Calculations on the (110) face of Pt₅Ru₃ [P4/mmm, No. 123] (5.8 Å thick) with HSE06 yield a workfunction of 5.3 eV.
With PBEsol, we obtain for the (112̄0) face of AgCu₆ [R3̄, No. 148] (6.8 Å thick) a workfunction of 4.5 eV.
Calculations on the (110) face of Au₃GaMg₄ [P4/mmm, No. 123] (9.3 Å thick) with r2SCAN yield a workfunction of 3.9 eV.
With r2SCAN, we obtain for the (101̄0) face of kotulskite (palladium monotelluride) [P6₃/mmc, No. 194] (14.4 Å thick) a workfunction of 4.9 eV.